DFT results

Crystal  Case  Method  Remark  Desorption energy [eV]
otherwise H-capped (2×2) InN(0001) bearing adatoms of nitrogen  reaction C2H5* → C2H5(g) (desorption of a radical) at a surface N adatom, a neighbouring In bears H, 1.30 nm² cell  r²SCAN+rVV10  not checked against measurements  3.70
H-covered C(110) diamond  reaction H* → H(g) (desorption of a radical) at a surface C atom, 1.07 nm² cell  RPBE//r²SCAN+rVV10  not checked against measurements  4.01
otherwise clean (110)-oriented InSb surface  reaction CH3* → CH3(g) (desorption of a radical) at a surface In atom, a neighbouring Sb bears nothing, 1.80 nm² cell  HSE06-D3(BJ)//r²SCAN+rVV10  not checked against measurements  1.27
AlN (000-1) face covered with adsorbed hydrogen  reaction H* → H(g) (desorption of a radical) at a surface N atom, H on three top atoms in four, 1.00 nm² cell  RPBE//r²SCAN+rVV10  not checked against measurements  4.53